compound & case & method & remark & energy per atom relative to the bulk metal [eV] & binding energy per atom against free atoms (positive if bound) [eV] \\
\hline
Mo_3/Si(100)-(2×1) with each dimer capped by one NH₂ and one H, all NH₂ groups lying along one side of the row & putative ground state, reactive adsorption included & rev-vdW-DF2 & the same calculation in r2SCAN+rVV10 missed its lab check; an atom lies within the surface; it reacts with the surface, and a lower structure may well be missing & 1.95 & 4.81 \\
a 4-atom Ta cluster on a free monolayer of MoS2, with one top S in 16 missing & lowest form found, unreacted with the surface & rev-vdW-DF2 & the same calculation in r2SCAN+rVV10 missed its lab check; rests on an intact structure that is metastable against reacting with the surface; the flat form isn't level & 2.23 & 6.02 \\